r2SCAN+rVV10 run on Tb3HfS6 [Pnnm, orthorhombic] finished: maximum plasma frequency = 3.25 eV, plasma frequency ratio (largest/intermediate) = 3.8
r2SCAN+rVV10 run on Tb3ZrS6 [Pnnm] finished: maximum plasma frequency = 3.08 eV, plasma frequency ratio (largest/intermediate) = 3.3
r2SCAN+rVV10 run on Dy6MgSc2HfS14 [Pm, monoclinic] finished: maximum plasma frequency = 3.12 eV, plasma frequency ratio (largest/intermediate) = 4.8
r2SCAN+rVV10 run on Er15Ga2Si14 [Imm2, orthorhombic] finished: maximum plasma frequency = 5.20 eV, plasma frequency ratio (largest/intermediate) = 2.8